DFT results

| Compound | Functional | Remark | Base-10 logarithm of the high-pressure limiting rate constant (in s⁻¹) at 300 °C | Base-10 logarithm of the high-pressure limiting rate constant (in s⁻¹) at 400 °C |
|---|---|---|---|---|
| gas-phase reaction Hf(NEtMe)(OMe)3 → HfH(OMe)3 + MeN=CHMe | transition-state theory on ωB97M-V//PBE0-D3(BJ) | not checked against measurements; the saddle lies below the separated products | -2.4 | 0.0 |